Crystal, Case, Theory, Remark, Calculated band gap E_g (counting any defect levels) [eV]
t-phase (P42/nmc) Hf0.5Zr0.5O2 with V dopants on 12.5% and compensating vacancies on 3.12% of the cation sublattice, "fully relaxed Zr14Hf13V4O64 supercell, one special quasi-random structure", HSE06 on r2SCAN+rVV10 geometries, "not checked against measurements; the tetragonal cell is distorted, and is tetragonal only on average", 3.5
Y-doped wurtzite Al0.67Sc0.33N with Y on 8.33% of cation sites, "film orientation (0001), 0% biaxial strain, Al28Sc16Y4N48 simulation cell, one quasi-random structure", HSE06 on r2SCAN+rVV10 geometries, this method missed its lab check, 4.3